Simulation summary

Mn2FeNi (#123) / DFT-PBEsol / magnetic moment 1.85 μB/atom
Fe3V2O8 (#64) / DFT-r2SCAN / magnetic moment 0.92 μB/atom
CaAg2GeO4 (I-42m), +2.4% uniaxial strain along [100] / DFT-r2SCAN / computed band gap 0.72 eV
ReMoTe4 (#187) / DFT (LDA) / density of states within about 0.2 eV of the Fermi level 0.650 states/eV per atom
HfTaSi4 (#13) / DFT-PBE / volume 15.4 Å³/atom
Ga7BAs8 (#6) / DFT-PBEsol (remark: without LO-TO splitting) / highest zone-center phonon 562 cm-1
hexagonal Li3P (P63/mmc) / revPBE+D3(BJ) / computed smallest direct gap 2.124 eV
WSi2 (tungsten silicide) (#181), on the lattice of TaSi2 / DFT-PBE / bulk modulus 152 GPa [experiment: unstrained WSi2 (I4/mmm): bulk modulus = 222 GPa]
WS2 (tungsten disulphide), sheet, +0.75% biaxial strain in its plane / Stillinger-Weber (force field) / energy relative to the unstrained cell 1.522 meV/atom / mean in-plane stress, positive in tension 1.132 N/m
Al3N2P (Amm2) / PBE+D4 (remark: doubtful: it relaxed to a cell whose proportions differ from the given one's by over 8%) / volume 16.9 Å³/atom
wurtzite indium(III) nitride (#186), +3% biaxial strain in the (0001) plane, other dimensions held / PBE+D3 / lowest optical phonon at the zone centre (negative if imaginary) 80.73 cm⁻¹
ordered W0.5Mo0.5O3, sheet, +0.5% uniaxial strain along a shortest lattice vector / PBEsol+U (remark: doubtful) / electron affinity 6.77 eV